When a N_Cl center (site 2 of 4) in Sc₅CCl₈ in C2/m (1 in 16) is calculated with mBEEF (remark: doubtful: it includes the strain energy of another functional's geometry), the substitutional energy is 1.22 eV.